crystal & space group & system & method & remark & result \\
\hline
wurtz-stannite MgCu2SiS4 & - & Mo(Si) defect, 1 in 4 & PBEsol+DMFT & - & largest paramagnetic-state d-shell local moment at long times 1.714 μB; maximum short-time (τ = 0) d-shell moment 2.236 μB \\
Zr2Ag3 & P4/nmm & (100) surface, 7.0 Å film & DFT-r2SCAN & - & calculated band gap 0.00 eV \\
YCuS2 & Pnma & (100) face, 6.6 Å film & DFT-PBEsol & - & surface energy 0.57 J m-2 \\
Cu2ZnIn2S5 & P1 & Hg(In) defect (site 1 of 2), 1 in 8 & DFT-HSE06 & - & calculated maximum bandgap in the neighbourhood of the Fermi energy 1.124 eV; calculated ε(lowest unoccupied) − ε(highest occupied) 0.000 eV \\
La3Pd6Zn2Al & - & thin (10-10)-oriented layer, about 10 Å thick (on the ordered crystal's own axes) & AM05 & - & E_vac − EF 2.94 eV \\
Ca2TeCl2 & P-3m1 & - & rVV10 & - & calculated maximum bandgap in the neighbourhood of the Fermi energy 2.537 eV; calculated ε(lowest unoccupied) − ε(highest occupied) 2.537 eV \\
CuNbO3 & R-3 & - & DFT-HSE06 & - & formation energy from the elements -2.03 eV/atom \\
Fe8Ga & I4/mmm & (110) surface, 11.9 Å film & MACE-MPA-0 (machine-learned potential) & - & surface energy 2.53 J m-2 \\
Nb4CuSi & P4/mcc & Ag substituting for Cu, 1 in 8 & DFT (LDA) & - & DOS within ~0.4 eV of EF 0.893 states/eV per atom \\
lead telluride & - & thin (11-20)-oriented layer, about 11 Å thick, with Hg for the outermost Pb & DFT-PBEsol & - & E_vac − E_VBM 4.84 eV \\
Ca2LaYGa4Ge4 & C2/m & - & MACE-MPA-0 (machine-learned potential) & - & GH 36.89 GPa; isotropic Young's modulus in the Voigt–Reuss–Hill (VRH) scheme 90.92 GPa; maximum zone-centre vibrational frequency of the computational cell 214.9 1/cm; ν (Hill average) 0.232; isotropic aggregate VP 4.472 km s⁻¹; transverse acoustic velocity vT in polycrystalline form 2.641 km s⁻¹ \\
GaAl4P4As & Imm2 & (100) face, 3.9 Å film & N12-SX & - & E_vac − E_VBM 6.30 eV \\
Ti4C2SbP & P-6m2 & Sb(P)^{0} defect, 32-atom cell, from the pure elements & DFT (LDA) & doubtful: it includes the strain energy of another functional's geometry & ΔEf 1.97 eV \\
Ta2WMo2 & Fmm2 & - & DFT-PBEsol & - & DOS within ~0.4 eV of EF 0.601 states/eV per atom \\
D022 niobium trialuminide & - & Mg(Nb) defect, 1 in 9 & r²SCAN+SOC & - & DOS within ~0.4 eV of EF 0.189 states/eV per atom \\
Sr2MgIr4Ge3 & P-4m2 & V(Ge)^{0} defect (5-fold site), 30-atom cell, from the pure elements & MACE-MPA-0 (machine-learned potential) & - & ΔEf 3.47 eV \\
Hf2NiC & Cmcm & (110) face, 6.5 Å film & DFT-HSE06 & - & E_vac − EF 3.20 eV \\
V4MnIr5 & P4/mmm & Ta(V) defect (site 2 of 2), 12.5% Ta & DFT-r2SCAN & doubtful & net spin magnetic moment per cell 13.72 μB; maximum site-projected spin moment 3.651 μB \\
Hf5Mn4Ru & P4/mmm & - & DFT-PBEsol & - & transverse acoustic velocity vT in polycrystalline form 2.401 km s⁻¹; ΘD (elastic) 320.8 K \\
HfTi4NbN6 & P4mm & V substituting for Hf, 1 in 4 & HSE03 & - & DOS within ~0.4 eV of EF 0.339 states/eV per atom \\
Nb5WMn4 & P4/mmm & (110) face, 8.7 Å film & DFT-PBEsol & - & net magnetic moment μ 0.22 μB per atom \\
InCrO3 & R-3 & (0001) face, 9.4 Å film & PBEsol+DMFT & - & largest paramagnetic-state d-shell local moment at long times 2.929 μB; maximum short-time (τ = 0) d-shell moment 3.064 μB \\
Ge2OF4 & Cc & H(i)^{0} defect, 28-atom cell & rVV10 & doubtful: the result may have an error that comes from the set-up or the analysis & maximum site-projected spin moment 0.164 μB \\
Ca2LaGa6 & P6/mmm & (10-10) face, 12.7 Å film & DFT-HSE06 & doubtful: it includes the strain energy of another functional's geometry & surface energy 1.22 J m-2 \\
Y2Pt2In3 & C2/m & (001) face, 6.8 Å film & PET-MAD-S 1.6 (machine-learned potential) & - & surface energy 1.14 J m-2 \\
ordered ZrSe0.5Te1.5 & - & Nb(Zr) defect (next to 6 Te) in a sheet, 1 in 12 & DFT-PBEsol & - & E_vac − EF 4.92 eV \\
ZnBi2O4 & C2/m & (010) face, 5.1 Å film & HSE12s+SOC & doubtful: it includes the strain energy of another functional's geometry & surface energy 0.64 J m-2 \\
Sb2Se2Te & R3m & Ni(Sb) defect (next to 3 Se and 3 Te), 1 in 14 & DFT-HSE06 & doubtful: it includes the strain energy of another functional's geometry & substitutional energy -0.04 eV \\
HfNbInC & P-3m1 & V(C)^{0} defect (next to 6 Nb), 32-atom cell, from the pure elements & BEEF-vdW & doubtful: it includes the strain energy of another functional's geometry & ΔEf 3.00 eV \\
FrNaLiP & Pmn2_1 & - & DFT-r2SCAN & - & atomic volume 29.4 Å3/atom \\
Sc4Zr5 & I4/mmm & (110) face, 20.2 Å film & DFT-r2SCAN & - & DOS within ~0.2 eV of EF 1.386 states/eV per atom \\
Cd3Hg2S2Te3 & R3m & (11-20) face, 4.4 Å film & mBEEF & - & E_vac − E_VBM 5.73 eV \\